First-principles data

Formula, System, Functional, Remark, Result
interstitial oxygen in low-density amorphous InGaZnO4 (5.53 g/cm³), "charge -2, as an oxide ion, with O bonded to In at 2.05 Å, In at 2.06 Å, In at 2.10 Å", DFT (r2SCAN), a learned potential made the glass, "highest harmonic wavenumber of the defect's atoms, with the host held 607 cm-1; Bader charge of that O -1.24 e"
amorphous indium gallium oxide (1:2 In:Ga) with one O replaced by F, "charge state +1, fluoride ion, bond lengths F–Ga 1.93 Å, F–In 2.26 and 2.31 Å", DFT (r2SCAN), a learned potential made the glass, "highest harmonic wavenumber of the defect's atoms, with the host held 436 cm-1; Bader charge of that F -0.80 e"
amorphous indium zinc oxide (2:1 In:Zn) with one O replaced by F, "q = +1, In–F–In bridging fluoride, bond lengths 2.06 and 2.17 Å", DFT (r2SCAN), a learned potential made the glass, "highest harmonic wavenumber of the defect's atoms, with the host held 489 cm-1; Bader charge of that F -0.80 e"
nitrogen-on-oxygen substitutional defect in In2O3 (amorphous), "charge -1, as a nitride ion, with N bonded to In at 2.05 Å, In at 2.09 Å, In at 2.14 Å, In at 2.26 Å", DFT (r2SCAN), a learned potential made the glass, "highest harmonic wavenumber of the defect's atoms, with the host held 697 cm-1; Bader charge of that N -1.54 e"
substitutional F at the O site in a-InGaZnO with In:Ga:Zn = 1:2:1, "charge -1, as a fluoride ion, with two electrons trapped near it, with F bonded to Zn at 2.03 Å, Zn at 2.07 Å, Zn at 2.14 Å", DFT (r2SCAN), a learned potential made the glass; in a larger cell the conduction band may take its electrons, "highest harmonic wavenumber of the defect's atoms, with the host held 328 cm-1; Bader charge of that F -0.80 e"
one added water molecule (whole or as two hydroxyls) in amorphous In-Ga-Zn oxide (In:Ga:Zn = 2:3:1), "charge 0, as two hydroxyls, with O bonded to Ga at 1.93 Å, In at 2.21 Å, and O bonded to Zn at 2.04 Å, In at 2.19 Å", DFT (r2SCAN), a learned potential made the glass, "highest harmonic wavenumber of the defect's atoms, with the host held 3771 cm-1; mean Bader charge of that O -1.25 e"
"chlorine interstitial defect in a-Ga-Zn-O, Ga/Zn = 1/1", "charge -1, as a chloride ion, with Cl bonded to Zn at 2.49 Å, Zn at 2.54 Å, Zn at 2.54 Å, Zn at 2.66 Å", DFT (r2SCAN), a learned potential made the glass, "highest harmonic wavenumber of the defect's atoms, with the host held 238 cm-1; Bader charge of that Cl -0.67 e"
interstitial F in amorphous In-Ga-Zn oxide (In:Ga:Zn = 1:1:2), "charge -1, as a fluoride ion, with F bonded to In at 2.14 Å, In at 2.17 Å", DFT (r2SCAN), a learned potential made the glass, "highest harmonic wavenumber of the defect's atoms, with the host held 381 cm-1; Bader charge of that F -0.79 e"
amorphous indium gallium oxide (3:1 In:Ga) with one O replaced by F, "charge -1, as a fluoride ion, with two electrons trapped near it, with F bonded to Ga at 2.04 Å, In at 2.20 Å", DFT (r2SCAN), a learned potential made the glass; in a larger cell the conduction band may take its electrons, "highest harmonic wavenumber of the defect's atoms, with the host held 348 cm-1; Bader charge of that F -0.83 e"
substitutional Cl at the O site in a-InGaZnO with In:Ga:Zn = 5:1:6, "charge +1, as a chloride ion, with Cl bonded to Zn at 2.41 Å, Zn at 2.53 Å, In at 2.63 Å", DFT (r2SCAN), a learned potential made the glass, "highest harmonic wavenumber of the defect's atoms, with the host held 272 cm-1; Bader charge of that Cl -0.68 e"
F on O's site in amorphous Ga-Zn oxide (Ga:Zn = 1:2), "charge +1, as a fluoride ion, with F bonded to Ga at 1.88 Å, Zn at 2.09 Å, Zn at 2.39 Å", DFT (r2SCAN), a learned potential made the glass, "highest harmonic wavenumber of the defect's atoms, with the host held 430 cm-1; Bader charge of that F -0.79 e"
fluorine-on-oxygen substitutional defect in Ga2O3 (amorphous), "charge -1, as a fluoride ion, with two electrons trapped near it, with F bonded to Ga at 2.02 Å, Ga at 2.29 Å", DFT (r2SCAN), "a learned potential made the glass; the ion has left its site, so it's more like an interstitial near a neutral vacancy", "highest harmonic wavenumber of the defect's atoms, with the host held 395 cm-1; Bader charge of that F -0.82 e"